We ran LDA+U on a thin film exposing the (10-10) face of GdPdSb (≈8 Å thick, Pd → Au substitution at the outermost Pd sites) and found that its work function is 4.85 eV. When tetragonal ZrNbSn(100) surface (I4/mmm) (8.0 Å thick film) is calculated with HSE06, the theoretical energy gap is 0.00 eV. When the (110) surface of Pd5Ag3 (Fmmm) (11.4 Å film) is calculated with EAM (force field), the surface formation energy is 1.26 J/m2. When the Al$_{\mathrm{Sc}}^{×}$ defect (next to 1 Ag, 3 Al and 4 Ga) in rhombohedral Sc$_4$AgGa$_2$Al (R-3m) (supercell size: 32 atoms) is calculated with r2SCAN, the mean outward NN displacement Δr around the defect is -0.064 Å and the maximum host-atom displacement is 0.246 Å. We ran r2SCAN on In2GaSb3 (P3m1) and found that its lattice parameter along the a axis is 4.524 Å and its cell length c is 22.43 Å. When C substituting for N in LaN2 (I4/mmm) (6.25% C) is calculated with r2SCAN, the lattice parameter along the a axis is 3.744 Å, the cell length c is 6.275 Å, the average distance from the dopant site to its nearest neighbor is 1.214 Å and the ΔV$_{atom}$/V$_{atom}$ is 1.345 %. When the In$_{\mathrm{Hf}}^{×}$ defect (next to 2 Hf, 2 In and 10 Zn) in orthorhombic Hf$_2$Zn$_3$In (Fmmm) (36-site supercell, all Δμ = 0 relative to the elemental phases) is calculated with vdW-DF3-opt2 (remark: doubtful: it includes the strain energy of another functional's geometry), the formation energy is 1.13 eV. We ran HISS on orthorhombic Rb$_2$LiVS$_4$(010) surface (Fddd) (16.3 Å thick film) and found that its theoretical energy gap is 2.54 eV. When Ba2HfNbO6 (Fm-3m, cubic) is calculated with HSE03, the electronic density of states near the Fermi level (within about 0.4 eV) is 0.211 states/eV per atom. We ran r²SCANh on the N$_{\mathrm{As}}$ defect in orthorhombic Al$_4$PAs$_2$Sb (Amm2) (1 of 12 replaced) and found that its theoretical maximum gap around the Fermi energy is 1.096 eV and its theoretical occupied-unoccupied gap is 1.096 eV. When the Sr$_{\mathrm{Ca}}$ defect in cubic CaCu$_4$In (F-43m) (1 of 4 replaced) is calculated with HSE06, the substitutional energy is 0.52 eV. When a neutral Sb-on-As antisite (next to 3 Ga and 1 In) in InGa3As3Sb (Pm) (32-atom cell) is calculated with r2SCAN, the theoretical occupied-unoccupied gap is 0.000 eV. We ran OFR2 on the V$_{\mathrm{Mo}}^{×}$ defect (next to 6 Nb and 2 Ta) in orthorhombic ordered Ta$_{0.25}$Nb$_{0.75}$Mo (Pmmm) (supercell size: 32 atoms) and found that its electronic density of states near the Fermi level (within about 0.4 eV) is 0.814 states/eV per atom. When orthorhombic Sc$_4$HfTiO$_{10}$ (Amm2) is calculated with SevenNet-l3i5+D3(BJ) (machine-learned potential), the v$_t$ (polycrystal) is 3.618 km/s and the Debye temperature from elastic constants is 514.0 K. When rhombohedral NiB$_4$ (R-3m) is calculated with PBEsol, the volume per atom is 7.2 A^3/atom. When monoclinic AuAgBiSe$_3$(010) surface (P2$_1$/m) (8.2 Å thick film) is calculated with vdW-DF, the conduction band minimum below the vacuum level is 4.17 eV. When the (100) surface of MgZn3O4 (I4/mmm) (10.6 Å film) is calculated with PBEsol, the conduction band minimum below the vacuum level is 3.75 eV. We ran PBEsol on hexagonal CaAuAs (P-6m2) and found that its volume per atom is 22.2 A^3/atom. We ran HSE06 on triclinic CuAg$_3$Pb$_2$Te$_6$ (P1) (remark: doubtful: it includes the strain energy of another functional's geometry) and found that its mixing enthalpy with respect to Imm2 Cu$_2$PbTe$_3$ and Imm2 Ag$_2$PbTe$_3$ is 0.103 meV/atom. We ran PET-OMAD-S (machine-learned potential) on the Sn$_{\mathrm{La}}^{×}$ defect (next to 2 La, 2 Pd and 5 Sn) in orthorhombic La$_4$PdSn$_3$ (Pmm2) (32-site supercell, all Δμ = 0 relative to the elemental phases) and found that its formation energy is 1.39 eV. When tetragonal ZrSiSe$_4$ (I4$_1$/a) is calculated with WC, the electronic density of states near the Fermi level (within about 0.4 eV) is 0.182 states/eV per atom. When tetragonal Mg$_2$La$_3$Ag (P4/mmm) is calculated with PET-OMAD-S (machine-learned potential), the C11 is 44.91 GPa, the C12 is 44.68 GPa, the C13 is 34.18 GPa, the C33 is 37.61 GPa and the C44 is 23.41 GPa. When Au substituting for Rh in RhCoCuAl3 (C2) (1 in 4) is calculated with r2SCAN, the substitutional energy is 1.91 eV. When orthorhombic K$_2$Ag$_2$GeS$_4$(001) surface (Fddd) (20.7 Å thick film) is calculated with HSE06, the surface formation energy is 0.18 J/m2. When the Cd$_{\mathrm{Sc}}$ defect in tetragonal ScTa$_2$Al$_4$ (I4/mmm) (1 of 4 replaced) is calculated with PBEsol, the electronic density of states near the Fermi level (within about 0.4 eV) is 0.472 states/eV per atom. We ran PBEsol+DMFT on Sb substituting for Ni in rutile NiF2 (P42/mnm) (1 in 8) and found that its maximum long-time d-shell magnetic moment in the paramagnetic phase is 1.946 Bohr magnetons and its maximum equal-time d-shell moment is 1.960 Bohr magnetons. When orthorhombic ordered AlP$_{0.4}$As$_{0.6}$ (Imm2) is calculated with PBEsol (remark: doubtful), the m$_e$* is 0.31 m_0. We ran PET-OMAD-S (machine-learned potential) on the V$_{\mathrm{Al}}^{×}$ defect (11-fold site) in orthorhombic Ag$_2$Cu$_3$Al$_8$ (Cmmm) (26-site supercell, all Δμ = 0 relative to the elemental phases) and found that its formation energy is 0.42 eV. We ran LDA on tetragonal ZrPd$_2$Si$_2$ (I4/mmm) and found that its electronic density of states near the Fermi level (within about 0.4 eV) is 0.513 states/eV per atom. When the S$_{\mathrm{F}}$ defect (site 1 of 3) in monoclinic NiBF$_5$ (C2/c) (1 of 20 replaced) is calculated with HSE06 (remark: not the ground state; doubtful: it includes the strain energy of another functional's geometry), the substitutional energy is 4.61 eV. We ran HISS on the B$_{\mathrm{C}}$ defect (next to 6 Hf) in monoclinic Hf$_2$Ta$_4$C$_5$ (C2/m) (1 of 15 replaced) and found that its electronic density of states near the Fermi level (within about 0.4 eV) is 0.223 states/eV per atom. When tetragonal ordered Ta$_2$W$_{0.5}$Mo$_{0.5}$(110) surface (P4/mmm) (6.8 Å thick film) is calculated with HSE06, the work function is 4.82 eV.